compound & symmetry & system & method & remark & electron effective mass m* [m_e] \\
\hline
1T-SnSSe & - & 2D form, 2 ML & r2SCAN+D3(BJ) & - & 0.35 \\
ordered Al$_{0.5}$In$_{0.5}$GaS$_3$ & R3 & - & rSCAN & - & 0.15 \\
ordered Ga$_{0.4}$Al$_{0.6}$P$_{0.4}$As$_{0.6}$ & Imm2 & - & PBE+D3 & - & 0.23 \\
BaSrZr2O6 & Pmn21 & - & PBE & - & 0.64 \\
CaMgWMoO8 & I-4 & - & r2SCAN & - & 2.06 \\
Bi$_4$Sb$_2$Te$_7$S$_2$ & - & 2D form & PBEsol & - & 0.11 \\
LuYS$_3$ & R32 & - & r2SCAN & - & 0.91 \\
AlInO$_3$ & R32 & - & PBE+D3(BJ) & - & 0.26 \\
BN & P$\bar{6}$m2 & 2D form, 1 monolayer & vdW-DF-cx & - & 0.89 \\
Al$_2$InP$_2$As & P3m1 & - & LDA & - & 0.34 \\
Al$_3$ScGa$_4$O$_{12}$ & P1 & - & PBEsol & - & 0.33 \\
WV$_2$TiO$_{10}$ & Pmn2$_1$ & - & PBE & doubtful & 1.82 \\
CrOCl & Pmmn & 2D form, 2 ML & vdW-DF-C09 & - & 0.90 \\
BiSbTe$_3$ & C2/m & 2D form, 2 ML & PBE+D3(BJ) & - & 0.09 \\
In$_4$GaAlN$_6$ & Cm & - & PBEsol & - & 0.08 \\
In4Se3S & Cm & - & r2SCAN+D3(BJ) & - & 0.13 \\